a mean-field microkinetic model on optB88-vdW//rev-vdW-DF2 (worse than guessing on published processes) gives thermal atomic layer deposition of W on W(110) from WO2Cl2 and CO, with WO2Cl2 dosed first (doses: 10 Pa for 2 s then 100 Pa for 10 s, with 5 s purges) (remark: this model missed its lab check; saturation is unsure, as dense layers rebuild the surface; self-limited growth) a net GPC (W, 400 °C) of 0.52 atoms/nm².